DFT results

Pca2₁ ZrO2 with 6.25% Ti on the cation sites, (001) film, equibiaxial strain -1%, one SQS realization, cell contents Zr30Ti2O64 | DFT-r2SCAN (remark: not checked against measurements) | lattice constant a: 5.235 Å | lattice constant b: 5.002 Å | lattice constant c: 5.110 Å
polar orthorhombic (Pca21) Hf0.5Zr0.5O2 with Al on 3.12% of the cation sites and F on 1.56% of the anion sites, stress-free, one quasi-random Zr16Hf15AlO63F cell | DFT-HSE06 (remark: not checked against measurements) | lattice constant a: 5.264 Å | lattice constant b: 5.034 Å | lattice constant c: 5.070 Å
perovskite SrTiO3 with 4 Ca for Sr in 8 formula units, one quasi-random cell, (001) film at +2% biaxial strain, space group Pm, pseudocubic axes a ≤ b | r2SCAN+rVV10 (remark: not checked against measurements; for one orientation of the dopants) | lattice constant a: 3.945 Å | lattice constant b: 3.945 Å | lattice constant c: 3.794 Å | volume per formula unit: 59.04 Å³
wurtzite Al0.75Sc0.25N with Ca on 2.08% of the cation sites and O on 2.08% of the anion sites, stress-free, one quasi-random Al35Sc12CaN47O cell | DFT (LDA) (remark: not checked against measurements) | lattice constant a: 3.213 Å | lattice constant c: 4.953 Å